A gain peak (mostly the C-C stretch of CH bonded to two C and Pt; the lower in wavenumber of 2 such) in the infrared difference spectrum (after less before, reacting groups only, field normal to the surface, 20 cm-1 line width) of the step Pt(MeCp)Me3 → C9H15Pt* + H* (Pt(MeCp)Me3 dissociates at a C-H bond of the ring's methyl) on Ir(111), with a quarter layer of O in fcc hollows (2×2) (simulation cell of 1.0 nm²) was studied in r²SCAN+rVV10 (remark: such values missed their lab check in r2SCAN+rVV10; the product may have lower forms), where its wave number (harmonic) equals 1421 cm^-1. Within harmonic transition-state theory on RPBE//rev-vdW-DF2, the dissociation of adsorbed SiCl2OCH3 into adsorbed CH3O and SiCl2 on Si-terminated ZrSi2(021) (lattice parameters c < a < b) is found to have a base-10 logarithm of the forward reaction rate constant in s⁻¹ at 200 °C of -1.1, a base-10 logarithm of the forward reaction rate constant in s⁻¹ at 300 °C of 1.3, a base-10 logarithm of the forward reaction rate constant in s⁻¹ at 400 °C of 3.0 and a common logarithm of the rate constant of the back reaction in s⁻¹ per site, at 300 °C and unit coverages of -1.4. the surface reaction MoOCl3_ads → MoOCl2_ads + Cl_ads on Mo(110) with 10.7 × 10¹⁴ cm⁻² of preadsorbed O (A = 1.12 nm²) was studied in harmonic transition-state theory on r²SCAN+rVV10//rev-vdW-DF2 (remark: the same calculation in rev-vdW-DF2 missed its lab check on clean surfaces' barriers; the layer has a lower arrangement that the search missed; the layer rearranges into a higher form than its reference, and a lower one may exist; may be too fast, as any rise to the separated fragments isn't counted), where its log10 γ (reaction probability per gas-phase collision with the surface, no blocking by the layer, 300 °C) equals 0.0. the C_Si defect near the polar-face SiO2/4H-SiC interface (interface 1 between 4H-SiC (Si face, (0001)) and amorphous SiO2, 2.1 Å into the SiO2, 4 O nearest neighbours) was studied in HSE (remark: one site in one model; shallow levels aren't counted; includes a wider rearrangement of the stack), where its most stable charge state from the VBM to the CBM of 4H-SiC equals 0.00 e. Within r²SCAN molecular dynamics, the recoil ejection of H from the surface of initially clean asymmetric-dimer Ge(100)-p(2×2) with HF added to a coverage of 4.7 × 10¹⁴ cm⁻² (T = 0 K, cell area A = 1.28 nm², E_recoil = 3.387 eV, outward and ⊥ surface, H bound to 1 surface Ge, height −0.16 Å relative to the topmost atom, single trajectory) is found to have a maximum force opposing ejection of the H atom of 2.93 eV/Å, an outward normal displacement of H at peak force of 0.53 Å, an emission angle with respect to the normal at the moment the hydrogen escapes the surface of 7 °, a parallel kinetic energy E∥ of H on clearing the surface of 0.00 eV, an Ek(slab) when the H gets clear of the surface of 0.04 eV and a maximum substrate atom displacement at the moment of H escape of 0.04 Å. Ti on Al's site in wurtzite AlN (P63mc) (charge -1, spin 1, about C3v symmetry, nucleus: Al with 4 N at 1.85 to 1.92 Å, 2.93 Å from the atom with the most spin, mean of 3 alike) was studied in DD-PBE0 on HSE06 geometries, where its net spin within the atom's Voronoi cell equals 0.020 electrons. (10-10) cleavage of SiC (P63mc, #186) (wurtzite phase, interplanar distance 1.77 Å at the cut, each surface terminated by Si and C) was studied in r²SCAN (remark: on a k-mesh that may miss the band edges), where its calculated band gap at a rigid opening of 0.15 Å equals 2.71 eV, its calculated band gap at a rigid opening of 0.3 Å equals 2.70 eV, its calculated band gap at a rigid opening of 0.45 Å equals 2.43 eV, its calculated band gap at a rigid opening of 0.52 Å equals 2.23 eV, its calculated band gap at a rigid opening of 0.6 Å equals 2.00 eV and its calculated band gap at a rigid opening of 0.8 Å equals 1.40 eV. The band of the O-H stretch of hydrogen-bonded OH bonded to Si (the higher in wavenumber of 2 such; one mode per cell) at the reacting site after the step Ge-O-H* + HfCl4 → Ge-O-HfCl3* + HCl (earlier: GeCl4 binds at O-H and loses Cl as HCl, then H2O replaces the grafted group's Cl with OH, releasing HCl (three times)) on Q³ α-cristobalite SiO2(101) surface (4.9 SiOH nm⁻²) (simulation cell of 1.6 nm²) was studied in r²SCAN+rVV10 (remark: such values missed their lab check in r2SCAN+rVV10; the product may have lower forms; rough for a hydrogen-bonded group), where its 0→1 transition wavenumber (Morse oscillator estimate) equals 3342 cm^-1. Within harmonic transition-state theory on optB88-vdW//rev-vdW-DF2, the bond scission of adsorbed Mo(PF3)2 that gives Mo(PF3)* and PF3* on the Si-terminated (110) surface of Mo5Si3 (remark: the same calculation in rev-vdW-DF2 missed its lab check on barriers; an earlier saddle may be higher) is found to have a base-10 logarithm of the forward reaction rate constant in s⁻¹ at 200 °C of -5.6, a base-10 logarithm of the forward reaction rate constant in s⁻¹ at 300 °C of -2.4 and a base-10 logarithm of the forward reaction rate constant in s⁻¹ at 400 °C of -0.2. Within HSE06 on r²SCAN+rVV10 geometries, a t-Hf0.5Zr0.5O2 (110) slab in vacuum (P42/nmc, 6 cation layers) (indices in the a, b, c = 3.6, 3.6, 5.2 Å setting, Hf/Zr alternating plane by plane, after adsorption of 1 HF per side per 26 Å² cell) (remark: not checked against measurements; the bare film is only metastable; it may have no barrier to the lower form; sensitive to the arrangement of H; only metastable) is found to have a change in ionization potential relative to the bare film (from the bulk VBM, averaged over both surfaces) of -0.01 eV. The complex formed by hydrogen in an interstitial position and hafnium on the aluminum site in theta-Al2O3 (charge -1, Cs symmetry, local vibrational mode: the highest of 3) was studied in PBEsol at r²SCAN's lattice, where its vibrational wavenumber in the harmonic approximation using a cell with 100 sites and a single k point equals 1656 cm^-1. a shorted capacitor of tetragonal (P4mm) BaTiO3 (001) between Ru(0001) electrodes (11 cation planes thick, ending in BaO, hcp Ru strained to fit the film, single domain) was studied in LDA on r²SCAN+rVV10 geometries (remark: the same calculation in HSE06 missed its lab check; an interface reacted), where its n-type Schottky barrier with polarisation pointing away from the interface equals 0.37 eV, its electron barrier Φe at the interface with positive bound polarization charge equals 0.47 eV, its hole injection barrier at the electrode from which the polarization points away equals 1.41 eV and its depth of the valence-band maximum below the electrode Fermi level (P toward the interface) equals 1.30 eV. Copper on the boron site in zincblende BN (N↑ − N↓ equivalent to 1 μB at q = -1 and 0 μB at q = -2) was studied in HISS (remark: such values missed their lab check), where its emission bandwidth at 0 K for electron capture by a center of charge -1 equals 0.58 eV and its free-to-bound emission linewidth at 0 K (hole capture in charge state -2) equals 0.58 eV. An O atom (neighbours In at 1.97 Å (which has 5 O), In at 2.10 Å (6 O), In at 2.20 Å (5 O)) in In-Ga-Zn oxide (amorphous, 10:1:1 metal atomic ratio) (pristine, quenched model 5, 1 eV broadening, energies calibrated against the measured ZnO peak) was studied in r²SCAN with a full core hole (remark: such values missed their lab check; a learned potential made the glass), where its oxygen K-edge XAS onset (0.25 Mb cross-section threshold) equals 530.76 eV, its center of gravity of the O K-edge absorption from 528 to 548 eV equals 538.69 eV, its O K-edge XAS peak position (1st of 3 peaks) equals 532.4 eV, its absorption peak position E_peak at the O K edge (peak 2 of 3) equals 538.8 eV and its energy of the 3rd of 3 peaks in the O K-edge XAS spectrum equals 545.0 eV. Within rev-vdW-DF2, Ni(PF3)4 adsorbed on Al-terminated Ni2Al3(10-11) (remark: this method missed its lab check) is found to have a surface binding energy of the adsorbate, Eb (negative if bound) of -0.50 eV and a formation energy referenced to solid Ni and gas-phase HF, PH3 and H2 of -8.02 eV. Within PBEsol on HSE06 geometries, Co on Ga's site in zinc-blende GaAs (F-43m) (charge -1, spin 3/2, about Td symmetry, nucleus: Ga with 4 As at 2.43 to 2.46 Å, 3.98 Å from the atom with the most spin, mean of 12 alike) (remark: the isotropic part lacks core polarization) is found to have a Fermi contact term for ⁶⁹Ga of 13.8 MHz and a ⁶⁹Ga anisotropic hyperfine parameter b (A∥ = a + 2b) of 1.05 MHz. Within r²SCAN+rVV10, Si2Cl6 adsorbed on the clean Ti(0001) surface (coverage 0.84 per nm², reacted: split into Si2 (on Ti) and 6 × Cl (on Ti), 6 Si-Cl bonds opened) (remark: this method missed its lab check; the slab's magnetism is unchecked; the slab's magnetism is probably much exaggerated; other products may be lower) is found to have an adsorption energy with surface reaction, referenced to the gas-phase molecule (exothermic negative) of -13.72 eV. amorphous indium gallium oxide (1:5 In:Ga) with one O replaced by Cl (mean of the values at the individual sites) was studied in DD-PBE0 (remark: a learned potential made the glass; not checked against measurements; the sites that gave a value needn't be typical), where its Fermi level, counted upwards from the conduction band minimum, at which the ion takes two electrons and parts into a neutral O vacancy and a distant ion (charge +1) equals -0.01 eV. Within HSE, the C_Se + C_Se defect pair, side by side in one Se plane, in free-standing 1L 2H-WSe2 (remark: a lower bound, as the guest's own compounds aren't counted; not checked against measurements) is found to have a zero-charge formation energy under tungsten-rich conditions, with carbon from graphite of 4.65 eV and a zero-charge formation energy under selenium-rich conditions, with carbon from graphite of 6.59 eV. P on Si's site next to interstitial O in beta-Si3N4 (P63/m) (net spin 1 μB at charge 0 and 0 μB at charge -1) was studied in HISS (remark: it has rearranged away from the named sites), where its offset ΔQ of the potential energy curve minima for charge states 0 and -1 equals 1.10 amu^½ Å and its maximum ionic displacement between the 0 and -1 charge states equals 0.12 Å. the reaction Ru(C6H6)(chd)(g) + 6 Al(C2H5)3(g) → RuAl6(s) + 2 C6H6(g) + 9 C2H4(g) + 9 C2H6(g) + H2(g) (chd: 1,3-cyclohexadiene) was studied in rev-vdW-DF2 (remark: this method missed its lab check, putting depositions too far uphill), where its reaction energy (electronic) equals -2.09 eV, its free energy change of the reaction at 200 °C, 1 bar of each gas equals -10.91 eV, its free energy change of the reaction at 300 °C, 1 bar of each gas equals -12.61 eV and its free energy change of the reaction at 400 °C, 1 bar of each gas equals -14.27 eV. Within rev-vdW-DF2, an ordered monolayer of the amine C12H27N (R-NH2 → RNH2*, R = dodecyl) on bare WC(0001), ending in W (3.9 molecules per nm², 2 per cell) (remark: this kind of calculation missed its lab check; such changes were mostly too negative) is found to have a Φ_coated − Φ_uncoated of -2.59 eV. Within HSE, nitrogen on the oxygen site in rhombohedral LaAlO3 (R-3c, #167) (total magnetization (μB): 0 for q = +3, 1 for q = +2, metastable minimum for q = +3) (remark: one charge is never the lowest (negative U)) is found to have a (3+/2+) triple donor level above the valence band of 0.67 eV and a (3+/2+) triple donor level below the conduction band of 4.80 eV. A Zn atom (neighbours O at 1.88, 1.91, 2.02 and 2.41 Å; nearest metal Zn at 2.77 Å; 2.28 Å from the defect) at an O vacancy (charge +2; the missing O was bonded to 2 In and 2 Zn; nearest metals Zn at 2.3 Å, Zn at 2.3 Å, In at 2.7 Å, In at 3.0 Å and Zn at 3.0 Å) in amorphous In-Zn-O with In:Zn = 1:2 was studied in r²SCAN ΔSCF (remark: not checked against measurements; a learned potential made the glass; without the cell's charged background, about 0.2 eV higher per unit of positive charge), where its XPS chemical shift ΔEb of the Zn 2p level relative to its mean in the defect-free film equals 0.60 eV.